{"formula": "Ba3In2P4", "sg": "C2/c, #15", "xc": "HSE06 with spin-orbit coupling", "theoretical energy gap [eV]": 1.8}